{"formula": "bare Al(111) surface", "case": "ordered monolayer of the thiol C11H25NS (R-SH → RS* + ½ H2, R = 11-aminoundecyl), surface density 3.63 molecules per nm², 1 in each cell", "xc": "optB88-vdW on rev-vdW-DF2 geometries", "remark": "not checked against measurements; a thicker slab binds a little more weakly", "per-molecule reaction energy ΔE_r (from the uncoated surface and gaseous reactant, ΔE_r < 0 favorable) [eV]": -2.61}
{"formula": "bare Pt(111)", "case": "ordered monolayer of the alkyne C10H18 (R-C≡CH → RCC* + ½ H2, R = octyl), 3.75 molecules per nm², 1 per cell", "xc": "optB88-vdW on rev-vdW-DF2 geometries", "remark": "not checked against measurements", "per-molecule reaction energy ΔE_r (from the uncoated surface and gaseous reactant, ΔE_r < 0 favorable) [eV]": -1.96}
{"formula": "uncoated wurtzite-phase ZnO (10-10)", "case": "ordered monolayer of the sulfonic acid C8H18O3S (R-SO3H → RSO3* + H*, R = octyl, H* on a surface anion), surface density 3.98 molecules per nm², 2 in each cell", "xc": "rev-vdW-DF2", "remark": "not checked against measurements", "per-molecule reaction energy ΔE_r (from the uncoated surface and gaseous reactant, ΔE_r < 0 favorable) [eV]": -3.10, "grafting energy per unit area from the vapour onto the ungrafted surface (negative = favourable) [eV/nm²]": -12.3}